First-principles data

When AlBAs$_{2}$ in #115 (-1% biaxial strain parallel to (100)) is calculated with PBEsol, the lowest optical phonon at the zone centre (negative if imaginary) is 66.97 cm⁻¹, the mean lattice thermal conductivity at 300 K is 35.44 W/(m K), the lattice thermal conductivity across the c axis at 300 K is 43.20 W/(m K), the lattice thermal conductivity along the c axis at 300 K is 19.93 W/(m K) and the mean lattice thermal conductivity at 300 K with a single isotope of each element is 36.20 W/(m K). We ran PET-MAD-S 1.6 (machine-learned potential) on FrRb$_{2}$I$_{2}$Br in #8 and found that its formation energy is -1.90 eV/atom. We ran HSE03 on Pt$_{5}$Ge in #12 and found that its theoretical band gap is 0.00 eV. We ran r2SCAN on Sc2MoSi5 in I4mm and found that its formation energy is -0.22 eV/atom. When Tl$_{2}$VF$_{6}$ in #225 is calculated with optB88-vdW, the spin polarisation near the Fermi level is 100 % and the largest spin moment on one atom is 0.954 μB. We ran PBEsol on Rh5Co in P4/mmm (at 3 GPa) and found that its change in volume is -1.045 %. When B7NAs6 in I-4m2 is calculated with mTASK, the hole mass (harmonic mean over directions) is 0.224 m_e. When Hf$_{2}$Ti$_{2}$CN$_{3}$ in #47 is calculated with LDA, the density of states within about 0.2 eV of the Fermi level is 0.341 states/eV per atom.